AlEt3 adsorbed on bare monoclinic ZrO2(-111), coverage 0.75 per nm², intact by ωB97M-V//r2SCAN+rVV10 (remark: not checked against measurements; counts from the monomer, though the vapour can be largely dimers) -> adsorption energy, negative when adsorption is favourable -2.71 eV